DFT results

Q: What does rev-vdW-DF2//r2SCAN+rVV10 give for SiHMe3 adsorbed on fluorinated monoclinic HfO2(-111), with 18.3 F per nm² (intact molecule, surface coverage 0.76 nm^-2) (remark: not checked against measurements; the surface is metastable, as it has a lower form; a bond of the surface opens)?
A: The energy of adsorption, negative when adsorption is favorable is -0.69 eV.

Task: estimate the HSE06-D3//r2SCAN+rVV10 result for AlMe2Cl adsorbed on α-cristobalite SiO2(101) with 4.9 Si-H per nm² (intact molecule, surface coverage 0.61 nm^-2) (remark: not checked against measurements; counts from the monomer, though the vapour can be largely dimers).
Answer: energy of adsorption, negative when adsorption is favorable -0.77 eV

Task: estimate the r2SCAN+rVV10 result for H₂S over fluorinated m-ZrO₂(001) (7.5 F_br per nm²) (intact molecule, surface coverage 0.93 nm^-2) (remark: not checked against measurements).
Answer: energy of adsorption, negative when adsorption is favorable -0.87 eV

Q: What does RPBE-D3//r2SCAN+rVV10 give for SiH₄ adsorption on Si(100)-2×1 with a single Br on each atom of every dimer (intact molecule, surface coverage 0.85 nm^-2) (remark: not checked against measurements)?
A: The energy of adsorption, negative when adsorption is favorable is -0.16 eV.

Q: What does rev-vdW-DF2 give for the CH₂CHOH adsorbate on Pt(111) (remark: this method missed its lab check)?
A: The Ead (negative = bound) is -1.51 eV and the formation energy referenced to gas-phase CH₄, H₂O and H₂ is 1.44 eV.

Task: estimate the RPBE//rev-vdW-DF2 result for adsorbed C₂H₆ on Si-terminated NiSi₂(111) (remark: the same calculation in rev-vdW-DF2 missed its lab check).
Answer: Ead (negative = bound) 0.11 eV and formation energy (reference species: CH₄(g), H₂(g)) 0.93 eV

Task: estimate the RPBE-D3//r2SCAN+rVV10 result for HNEtMe adsorbed on a free monolayer of MoS2 (coverage 0.72 per nm², intact) (remark: not checked against measurements).
Answer: energy of adsorption, negative when adsorption is favorable -0.42 eV

Q: What does HSE06-D3//r2SCAN+rVV10 give for InMe3 adsorbed on fluorinated bixbyite In2O3(111), with 3.4 bridging F per nm² (intact molecule, surface coverage 0.56 nm^-2) (remark: not checked against measurements; partly dissociated, with a bond stretched by over 18%; at best metastable, as a reacted form is lower in r2SCAN+rVV10; a bond of the surface opens)?
A: The energy of adsorption, negative when adsorption is favorable is -1.37 eV.

Task: estimate the rev-vdW-DF2 result for W(NtBu)2(NMe2)2 adsorbed on bare Mo(110) (intact molecule, surface coverage 0.65 nm^-2) (remark: the same calculation in r2SCAN+rVV10 missed its lab check; partly dissociated, with a bond stretched by over 18%; at best metastable, as a reacted form is lower in r2SCAN+rVV10).
Answer: energy of adsorption, negative when adsorption is favorable -4.18 eV

Task: estimate the r2SCAN+rVV10//rev-vdW-DF2 result for RuO4 adsorbed on Ru(10-15) (remark: the same calculation in rev-vdW-DF2 missed its lab check).
Answer: Ead (negative = bound) -7.36 eV and ΔEf (vs. Ru(s), H₂O(g), H₂(g)) -0.17 eV

Q: What does HSE06-D3//r2SCAN+rVV10 give for Ti(NMe2)4 adsorbed on β-Si3N4(0001) with 6.0 NH2 and 6.0 NH per nm² (intact molecule, surface coverage 0.67 nm^-2) (remark: not checked against measurements)?
A: The energy of adsorption, negative when adsorption is favorable is -0.89 eV.

Task: estimate the RPBE-D3//r2SCAN+rVV10 result for atomic F adsorbed on fluorinated rutile TiO2(110), with 5.2 terminal F and 5.2 bridging F per nm² (adsorbate density 0.87 nm^-2) (remark: not checked against measurements; depends on the slab's thickness; the surface is metastable, as it has a lower form; a bond of the surface opens).
Answer: energy of adsorption, negative when adsorption is favorable -2.16 eV and adsorption energy relative to ½ F₂ -1.18 eV